HfCl4 on a suspended single layer of WS2, coverage 0.72 per nm², intact; r²SCAN+rVV10; d_min(Hf_ads···S_surf), nonbonded 3.92 Å; largest change in Hf–Cl bond distance upon adsorption 0.004 Å
Hf(NMe2)4 adsorbed on a free monolayer of MoS2, with one top S in 16 missing, coverage 0.72 per nm², intact; r²SCAN+rVV10 (remark: the gap nearly closes, so it's sensitive to the cell and method); d_min(Hf_ads···S_surf), nonbonded 3.84 Å; largest change in Hf–N bond distance upon adsorption 0.014 Å